When Te₂SO₉ [Cmmm, #65] is calculated with PBEsol (remark: doubtful), the electronic density of states near the Fermi level (within about 0.4 eV) is 0.256 states/eV per atom. We ran r2SCAN on KMnMo₂O₈ [C2/m, #12] and found that its net magnetization is 0.00 Bohr magnetons per atom. When NaCaCo₂F₇ [Imma, #74] is calculated with r2SCAN, the net magnetization is 0.00 Bohr magnetons per atom. We ran PBE on Ca₂ZnN₂ [I4/mmm, #139] and found that its electron effective mass is 1.28 m0. When CdZnMn₄O₈ [F222, #22] (+3% equibiaxial strain in (001)) is calculated with PBEsol, the a is 8.255 Å, the b-axis lattice constant is 8.413 Å, the unit-cell parameter c is 9.143 Å, the D_calc is 5.497 g/cm^3, the ⟨dNN⟩ is 1.941 Å and the shortest center-to-vertex distance in the O coordination polyhedron is 1.910 Å. When In₇P₄As₂Sb [Cm, #8] is calculated with r2SCAN (remark: doubtful: it includes the strain energy of another functional's geometry), the E_f is -0.35 eV per atom. We ran MACE-MPA-0 (machine-learned potential) on Sn₄O₇Te [Pmm2, #25] (remark: without LO-TO splitting) and found that its highest Γ-point phonon frequency is 639 cm⁻¹. We ran PBE on Sn₂TeS [P4/mmm, #123] (lattice parameters set to Pb₂TeS values) and found that its bulk modulus B0 is 32 GPa. When Pd₄SiGe [P6̄m2, #187] is calculated with RPBE, the E_f is -0.42 eV per atom. We ran PET-MAD-S 1.6 (machine-learned potential) on rock salt hafnium carbide and found that its vL (polycrystal) is 5.998 km/s, its transverse acoustic velocity vT in polycrystalline form is 3.735 km/s and its Debye temperature derived from elastic moduli is 528.0 K. Measurements on HfC (Fm-3m) find a Debye temperature of 549 K (calorimetric, per gram-atom basis, average or preferred value, low-temperature heat capacity). We ran PW91 on ZrMoN2 [P4/mmm] and found that its electronic density of states near the Fermi level (within about 0.2 eV) is 0.643 states/eV per atom and its average vF is 5.119 10⁵ m/s. We ran LDA on InFeO₃ [R3c, #161] (FM state) and found that its maximum spin magnetic moment on a single atom is 0.893 Bohr magnetons.